SevenNet-0+D3(BJ) (machine-learned potential) run on As2OS2 in P1, triclinic finished: softest optical mode frequency at q = 0 (negative if unstable) = 44.86 cm^-1
PET-OMat-S (machine-learned potential) run on In2La6N in Fm-3m, cubic finished: softest optical mode frequency at q = 0 (negative if unstable) = 31.90 cm^-1